Computed values

MgV2O6 (space group C2/m) was studied in hybrid DFT (HSE06) (remark: doubtful: a label or description may not fit the structure that was computed), where its theoretical largest energy gap near the Fermi level equals 4.162 eV and its theoretical energy gap between occupied and unoccupied states equals 4.162 eV.

A substitutional carbon impurity at the nitrogen site (C<sub>N</sub>) (next to 6 Y) in ScYN<sub>2</sub> (space group P-3m1) (1 out of 24) was studied in hybrid DFT (HSE06) (remark: doubtful: the run may have ended in a false, metastable or unconverged electronic or spin state), where its theoretical largest energy gap near the Fermi level equals 0.458 eV, its theoretical energy gap between occupied and unoccupied states equals 0.000 eV, its total spin moment m<sub>s</sub> of the cell equals 0.000 Bohr magnetons and its largest on-site spin moment equals 0.000 Bohr magnetons.

A neutral vacant titanium site (Va<sub>Ti</sub>) (site 1 of 5) in NiPt<sub>4</sub>Ti<sub>5</sub>Ge<sub>5</sub> (space group Cm) (supercell of 45 atoms) was studied in hybrid DFT (HSE06) (remark: doubtful: the run may have ended in a false, metastable or unconverged electronic or spin state), where its theoretical largest energy gap near the Fermi level equals 0.454 eV, its total spin moment m<sub>s</sub> of the cell equals 0.500 Bohr magnetons and its largest on-site spin moment equals 0.534 Bohr magnetons.

A substitutional iron impurity at the silver site (Fe<sub>Ag</sub>) in CdAg<sub>2</sub>GeS<sub>4</sub> (space group Pmn2<sub>1</sub>) (1 out of 8) was studied in hybrid DFT (HSE06), where its theoretical largest energy gap near the Fermi level equals 0.776 eV, its theoretical energy gap between occupied and unoccupied states equals 0.396 eV, its total spin moment m<sub>s</sub> of the cell equals 3 Bohr magnetons and its largest on-site spin moment equals 2.866 Bohr magnetons. In the lab, undoped CdAg2GeS4 (orthorhombic) shows a band gap of 2.32 eV.

Te substituting for Sb in CdSb2 (space group I4122) (1 in 16) was studied in hybrid DFT (HSE06), where its theoretical largest energy gap near the Fermi level equals 0.221 eV and its theoretical energy gap between occupied and unoccupied states equals 0.000 eV.

Within hybrid DFT (HSE06), a neutral vacant fluorine site (Va<sub>F</sub>) (2-fold site) in cesium strontium fluoride (CsSrF<sub>3</sub>) (space group P4/mbm) (supercell of 30 atoms) is found to have a theoretical largest energy gap near the Fermi level of 6.232 eV, a theoretical energy gap between occupied and unoccupied states of 1.181 eV, a total spin moment m<sub>s</sub> of the cell of 1 Bohr magnetons and a largest on-site spin moment of 0.027 Bohr magnetons.

Within DFT (PBEsol), a neutral vacant scandium site (Va<sub>Sc</sub>) in WSc<sub>2</sub>Ba<sub>3</sub>O<sub>9</sub> (space group P-3m1) (supercell of 30 atoms) is found to have a theoretical largest energy gap near the Fermi level of 2.045 eV and a theoretical energy gap between occupied and unoccupied states of 0.000 eV.

Sb substituting for P (next to 4 N) in P4N6O (space group Pnnm) (1 in 16) was studied in DFT-LDA, where its theoretical largest energy gap near the Fermi level equals 2.728 eV and its theoretical energy gap between occupied and unoccupied states equals 2.728 eV.